Calculations on P42/nmc zirconia(100) covered by P-4m2 InGaAs2(100) [zincblende (110)] with r2SCAN+rVV10 yield a work of separation of 0.66 J/m², a shortest distance across of 1.81 Å and an interface dipole of 1.24 eV.

Calculations on Immm V3B4(001) on P-42m AgIn5Se8(001) with r2SCAN+rVV10 (remark: this method failed a lab check: work of separation) yield a work of separation of 2.46 J/m².

With r2SCAN+rVV10, we obtain for P63/mmc WS2(0001) on Pnma GdScO3(110) a work of separation of 0.38 J/m², a shortest distance across of 3.04 Å and an interface dipole of 0.27 eV.

With r2SCAN+rVV10, we obtain for P-4m2 InGaP2(100) [zincblende (110)] covered by F-43m cadmium sulfide (110) a work of separation of 1.50 J/m², a shortest distance across of 2.35 Å and an interface dipole of -0.12 eV.

With r2SCAN+rVV10, we obtain for Im-3m Mo(110) on Pm-3m TiTc(110) a work of separation of 6.57 J/m², a shortest distance across of 2.63 Å and a contact potential of 0.11 eV.

With r2SCAN+rVV10, we obtain for Fm-3m TaC(100) on R3m InGaZnO4(11-20) (remark: this method failed a lab check: work of separation) a work of separation of 1.81 J/m².

Calculations on the strontium(001)/Ti-terminated Ti2AlN(0001) interface with r2SCAN+rVV10 yield a work of separation of 1.87 J/m², a work of adhesion (at most twice the metal's surface energy) of 0.84 J/m², a contact angle of 0 degrees and a spacing of 2.94 Å.

Calculations on I-42d copper aluminum diselenide (101) covered by Pnnm iron diselenide (101) with r2SCAN+rVV10 yield a work of separation of 0.37 J/m², a shortest distance across of 2.32 Å and an interface dipole of -0.16 eV.

Calculations on Pm-3m ThTe(100) on P42/nmc ZrO2(100) with r2SCAN+rVV10 (remark: this method failed a lab check: work of separation) yield a work of separation of 2.10 J/m².

Calculations on the iridium(111)/Ca-terminated calcium zirconate (010) interface with r2SCAN+rVV10 (remark: this method failed a lab check: a work of adhesion's change between two substrates) yield a work of separation of 1.34 J/m², a work of adhesion (at most twice the metal's surface energy) of 1.34 J/m² and a contact angle of 123 degrees.

With r2SCAN+rVV10, we obtain for Pm-3m ruthenium aluminide (100) covered by P4/mmm CoPt(001) a work of separation of 4.90 J/m², a shortest distance across of 2.37 Å and a contact potential of -0.10 eV.

With r2SCAN+rVV10, we obtain for Pnma Ru4Si3(001) on Cmc21 Bi2GeO5(110) (remark: this method failed a lab check: work of separation) a work of separation of 1.87 J/m².

With r2SCAN+rVV10, we obtain for the AgMg(110)/Mo-terminated dimolybdenum boride (001) interface a work of separation of 2.98 J/m², a work of adhesion (at most twice the metal's surface energy) of 2.18 J/m², a contact angle of 0 degrees and a spacing of 2.33 Å.

Calculations on Ibam Ba2ZnBi2(011) covered by Fd-3m YRh2(110) with r2SCAN+rVV10 (remark: this method failed a lab check: work of separation) yield a work of separation of 1.99 J/m².

With r2SCAN+rVV10, we obtain for P-6m2 molybdenum monocarbide (10-10) covered by I4/mmm Gd2BiO2(103) a work of separation of 1.66 J/m², a shortest distance across of 1.45 Å and a contact potential of -1.45 eV.

Calculations on Cm AlGa3N4(010) [wurtzite (11-20)] on F-43m ZnS(100) with r2SCAN+rVV10 yield a work of separation of 1.63 J/m², a shortest distance across of 1.92 Å and an interface dipole of 0.57 eV.

With r2SCAN+rVV10, we obtain for F-43m ScPtSb(110) covered by Pm-3m SrTl(110) (remark: this method failed a lab check: work of separation) a work of separation of 1.48 J/m².

With r2SCAN+rVV10, we obtain for Pnma ScAlO3(001) on R3m GeTe(11-20) a work of separation of 0.65 J/m², a shortest distance across of 1.94 Å and an interface dipole of -0.57 eV.

With r2SCAN+rVV10, we obtain for I4/mmm Ca4As2O(001) covered by I41/amd zirconium silicate (110) a work of separation of 0.61 J/m², a shortest distance across of 2.29 Å and an interface dipole of 0.49 eV.

Calculations on the copper(111)/zirconium carbide (001) interface with r2SCAN+rVV10 yield a work of separation of 2.39 J/m², a work of adhesion (at most twice the metal's surface energy) of 2.39 J/m², a contact angle of 73 degrees and a spacing of 2.10 Å.

With r2SCAN+rVV10, we obtain for P-62m TaN(10-11) on P4/mmm CoPt(001) a work of separation of 3.73 J/m², a shortest distance across of 2.02 Å and a contact potential of -1.18 eV.

Calculations on P-43m copper niobium selenide (110) covered by Pm-3m tetrairon nitride (110) with r2SCAN+rVV10 (remark: this method failed a lab check: work of separation) yield a work of separation of 1.65 J/m².

Calculations on Pnma LaYO3(100) on Pbam PbZrO3(100) with r2SCAN+rVV10 yield a work of separation of 0.97 J/m², a shortest distance across of 2.11 Å and an interface dipole of -0.75 eV.

Calculations on Pm-3n niobium-tin(110) covered by Pm-3m LaPd3(110) with r2SCAN+rVV10 yield a work of separation of 3.98 J/m², a shortest distance across of 2.58 Å and a contact potential of 0.44 eV.